Computed values

Nb₂Ba₄RaO₉ [I4mm] by r²SCAN => ρ 6.74 g/cm^3, energy relative to competing phases 12 meV/atom, E_coh per atom 5.96 eV/atom, density of states at the Fermi level 0.19 per eV per atom
Bi₁₂GeO₂₀ [I4̄], wavelength: 248, thickness: 2000, diameter: 50, bias: 3, gap: HSE06, bands: semilocal, permittivity: 40 by HSE06, with r2SCAN's spin-orbit correction (remark: with an input set by hand) => computed photodiode E_g 3.29 eV